DFT results

Calculations on the band of the bend of OH bonded to Hf and Si (mixed with the bend of OH bonded to Si; one mode per cell) at the reacting site after the step Hf-O-H* + AlMe3 → Hf-O-AlMe2* + CH4 (earlier: HfCl4 binds at O-H and loses Cl as HCl, then H2O replaces the grafted group's Cl with OH, releasing HCl (three times)) on Q³ α-cristobalite SiO$_2$(101) surface (4.9 SiOH nm⁻²) (slab model with a cell area of 1.6 nm²) with DFT-PBEsol (remark: such values missed their lab check in r2SCAN+rVV10; the product may have lower forms) yield a band position (harmonic approximation) of 1294 cm⁻¹.